Within DFT (PBEsol), MnCuGa2 in P4/mmm, No. 123 is found to have a formation energy of -0.1 eV/atom.
Al4HfTiO10 in Amm2, No. 38 was studied in DFT-LDA (remark: doubtful: it includes the strain energy of another functional's geometry), where its formation energy equals -3.4 eV/atom.
Within r2SCAN meta-GGA, antifluorite diiridium phosphide is found to have a formation energy of -0.5 eV/atom.
Within DFT (PBE), Zr6Os6FeGa16 in Fm-3m, No. 225 is found to have a formation energy of -0.3 eV/atom.
strontium magnesium fluoride in P4/mmm, No. 123 was studied in r2SCAN+D3(BJ) (remark: doubtful: it includes the strain energy of another functional's geometry), where its formation energy equals -3.9 eV/atom.
Within DFT (PBE), Sr5V5Si6 in Cm (remark: doubtful: it includes the strain energy of another functional's geometry) is found to have a formation energy of 0.0 eV/atom.
Within DFT (PBE), Na2SnWO6 in R-3, No. 148 (remark: doubtful: it includes the strain energy of another functional's geometry) is found to have a formation energy of -1.9 eV/atom.
GeBi2As2I2 in R-3m, No. 166 was studied in DFT (PBE) (remark: doubtful: it includes the strain energy of another functional's geometry), where its formation energy equals -0.2 eV/atom.
WNb in Cmmm, No. 65 was studied in MACE-MPA-0 (machine-learned potential), where its formation energy equals 0.0 eV/atom.
TiGe in P6_3/mmc, No. 194 (hexagonal wurtzite as starting point) was studied in DFT-LDA, where its formation energy equals -0.2 eV/atom.
Within DFT (PBEsol), ordered HgTe0.5S0.5 in R-3m, No. 166 is found to have a formation energy of -0.1 eV/atom.
Ni2ZnGe in Fm-3m was studied in PET-OMat-S (machine-learned potential), where its formation energy equals -0.2 eV/atom.